First-principles data

SiO2 on Si0.75Ge0.25(001) strained to Si, Si atom (bonded to 3 Si at 2.32 to 2.36 Å and 1 Ge at 2.39 Å; 3.9 Å from the defect's centre; 6.3 Å into the Si0.75Ge0.25 from the interface) at a Ge vacancy (charge -1; spin moment 1 μB; 6.3 Å into the Si0.75Ge0.25 from the interface) in a stack by HSE06 ΔSCF (remark: atoms' shifts narrowly missed their lab check; one small model of the interface; the alloy is an ordered stand-in; the mean of any spin-split line; the frozen core made Si's shifts 12% too large in test molecules) → change in the same atom's Si 2p binding energy on introducing the defect -0.59 eV
SiO2 on Si3N4, Si atom (bonded to 3 O at 1.62 to 1.68 Å and 1 Si at 2.48 Å; 1.3 Å from the defect's centre; 3.9 Å into the amorphous SiO2 from the interface) at an O vacancy (charge 0; 5.1 Å into the amorphous SiO2 from the interface) in a stack by HSE06 ΔSCF (remark: atoms' shifts narrowly missed their lab check; one small model of the interface; the frozen core made Si's shifts 12% too large in test molecules; includes this model's interface dipole) → EB − ⟨EB⟩ for Si 2p (average taken inside the amorphous Si3N4 without the defect) 1.00 eV
SiO2-covered Si(001) strained by 1.5% in biaxial compression, Si atom (bonded to 1 H at 1.52 Å and 4 O at 1.70 to 1.72 Å; bonded to the added H; 5.4 Å into the amorphous SiO2 from the interface) at interstitial H (charge -1; 5.1 Å into the amorphous SiO2 from the interface) in a stack by PBEsol ΔSCF on HSE06 geometries (remark: atoms' shifts narrowly missed their lab check; one small model of the interface; the frozen core made Si's shifts 12% too large in test molecules; includes this model's interface dipole) → Si 2p CLS vs. the average BE inside defect-free Si 1.94 eV, initial-state term of the Si 2p XPS chemical shift, measured from the mean peak position within the Si layer of the defect-free model -0.12 eV, final-state relaxation part of the Si 2p chemical shift vs. the average line inside defect-free silicon 2.06 eV
monoclinic HfO2(001) on amorphous SiO2, Si atom (bonded to 4 O at 1.59 to 1.67 Å; 2.3 Å from the defect's centre; 0.9 Å into the amorphous SiO2 from the interface) at interstitial H (charge +1; 1.7 Å into the amorphous SiO2 from the interface) in a stack by PBEsol ΔSCF on HSE06 geometries (remark: atoms' shifts narrowly missed their lab check; one small model of the interface; the frozen core made Si's shifts 12% too large in test molecules) → EB − ⟨EB⟩ for Si 2p (average taken inside the amorphous SiO2 without the defect) 0.24 eV, initial-state component of the Si 2p binding-energy shift, referenced to the average peak position inside the pristine a-SiO2 0.59 eV, final-state contribution to the Si 2p core-level shift relative to the mean line inside defect-free amorphous SiO2 -0.35 eV
SiO2 on 4H-SiC(0001) and (000-1), Si atom (bonded to 4 C at 1.84 to 1.92 Å; bonded to the added C; 5.7 Å into the 4H-SiC from the interface at the Si face (0001) of 4H-SiC) at interstitial C (charge +2; 6.8 Å into the 4H-SiC from the interface at the Si face (0001) of 4H-SiC) in a stack by HSE06 ΔSCF (remark: atoms' shifts narrowly missed their lab check; one small model of the interface; the frozen core made Si's shifts 12% too large in test molecules) → change in the same atom's Si 2p binding energy on introducing the defect 1.39 eV
SiO2 on (1-100) GaN, Si atom (bonded to 3 O at 1.57 to 1.85 Å and 1 N at 1.79 Å; 2.2 Å from the defect's centre; 0.7 Å into the amorphous SiO2 from the interface) at an O vacancy (charge +2; 1.4 Å into the amorphous SiO2 from the interface) in a stack by r²SCAN ΔSCF on HSE06 geometries (remark: atoms' shifts narrowly missed their lab check; one small model of the interface; the frozen core made Si's shifts 12% too large in test molecules; not converged with the cell's size) → EB − ⟨EB⟩ for Si 2p (average taken inside the amorphous SiO2 without the defect) 1.24 eV
HfO2/SiO2/(001) Si heterostructure, Si atom (bonded to 1 O at 1.62 Å and 3 Si at 2.32 to 2.35 Å; bonded to the added O; 4.7 Å into the Si from the Si/SiO2 interface at the channel's upper face) at interstitial O (charge 0; 3.5 Å into the Si from the Si/SiO2 interface at the channel's upper face) in a stack by PBEsol ΔSCF on HSE06 geometries (remark: atoms' shifts narrowly missed their lab check; one small model of the interface; the frozen core made Si's shifts 12% too large in test molecules) → change in the same atom's Si 2p binding energy on introducing the defect 0.47 eV, Si 2p initial-state shift referenced to the same atom without the defect 0.18 eV, final-state term of ΔEB(Si 2p) relative to the same atom in the defect-free model 0.29 eV
Si3N4 on the polar planes of GaN, Si atom (bonded to 3 N at 1.64 to 1.71 Å; 1.9 Å from the defect's centre; 4.5 Å into the amorphous Si3N4 from the interface at the N face (000-1) of GaN) at an N vacancy (charge +3; 5.3 Å into the amorphous Si3N4 from the interface at the N face (000-1) of GaN) in a stack by r²SCAN ΔSCF on HSE06 geometries (remark: atoms' shifts narrowly missed their lab check; one small model of the interface; includes a wider rearrangement of the stack; the frozen core made Si's shifts 12% too large in test molecules) → EB − ⟨EB⟩ for Si 2p (average taken inside the amorphous Si3N4 without the defect) 0.97 eV
o-Hf0.5Zr0.5O2(100) on a-SiO2, Si atom (bonded to 4 O at 1.59 to 1.64 Å; 2.2 Å from the defect's centre; 1.5 Å into the amorphous SiO2 from the interface) at an O vacancy (charge +2; 0.6 Å into the amorphous SiO2 from the interface) in a stack by PBEsol ΔSCF on HSE06 geometries (remark: atoms' shifts narrowly missed their lab check; one small model of the interface; the alloy is an ordered stand-in; includes a wider rearrangement of the stack; atoms move off their sites; the frozen core made Si's shifts 12% too large in test molecules) → change in the same atom's Si 2p binding energy on introducing the defect 0.41 eV, Si 2p initial-state shift referenced to the same atom without the defect 0.38 eV, final-state term of ΔEB(Si 2p) relative to the same atom in the defect-free model 0.03 eV
amorphous SiO2 on an amorphous InGaZnO4 substrate (structural model 2), Si atom (bonded to 3 O at 1.63 to 1.64 Å and 1 N at 1.70 Å; bonded to the added N; 5.7 Å into the amorphous SiO2 from the other interface) at an O vacancy with added NH (charge 0; 6.3 Å into the amorphous SiO2 from the interface) in a stack by r²SCAN ΔSCF on HSE06 geometries (remark: atoms' shifts narrowly missed their lab check; one small model of the interface; the frozen core made Si's shifts 12% too large in test molecules) → EB − ⟨EB⟩ for Si 2p (average taken inside the amorphous SiO2 without the defect) -0.15 eV